At the MS2 level, a Sb-for-Sn substitution in SnSeTe (space group Pnma, No. 62) (1 in 8) shows a density of states within about 0.4 eV of the Fermi level of 0.278 states/eV per atom.
At the vdW-DF3-opt2 level, RuCu2Al6 (space group P-3m1, No. 164) (remark: doubtful) shows a density of states within about 0.2 eV of the Fermi level of 0.385 states/eV per atom.
At the HSE level, the Sr2Bi2O2S3(010) surface (space group C2/m, No. 12) (7.9 Å film) shows a computed smallest direct gap of 2.981 eV.
According to HSE, the (100) surface of Ca2Pt2Sn (space group Immm) (8.9 Å film) has a computed band gap of 0.00 eV.
At the r²SCAN level, Sn substituting for Al in InAlS2 (space group Ima2) (1 in 8) shows a lattice constant a of 6.922 Å, a lattice constant b of 9.273 Å, a lattice constant c of 6.146 Å, a mean distance from the doped site to its 4 nearest neighbours of 2.559 Å and a change in volume per atom of 2.904 %.
At the rev-vdW-DF2 level, a neutral Ir vacancy in IrAl5 (space group I4/mcm) (48-atom cell) shows a density of states within about 0.4 eV of the Fermi level of 0.328 states/eV per atom.
At the PBEsol+DMFT level, Ni5InTe (space group P4/mmm) shows a largest lasting moment of a d shell in the paramagnet of 0.087 μB and a largest instantaneous moment of a d shell of 0.996 μB.
According to PET-MAD-S 1.6 (machine-learned potential), Hf2TiIr2PdZnIn2 (space group Amm2, No. 38) has a shear modulus (Hill average) of 67.23 GPa, a Young's modulus (Hill average) of 174.7 GPa, a highest zone-centre vibration of the computed cell of 245.3 cm⁻¹, an energy of mixing from Ti3Ir2PdZnIn2 and Hf3Ir2PdZnIn2 in the Amm2 structure of 5.786 meV/atom, a Poisson's ratio (Hill average) of 0.299 and a longitudinal speed of sound in a polycrystal of 4.314 km/s.